r²SCAN predicts that orthorhombic MnCo4Ru in Amm2 (remark: doubtful: it includes the strain energy of another functional's geometry) has an energy of mixing from MnRu5 and MnCo5 in the Amm2 structure of 128.1 meV/atom.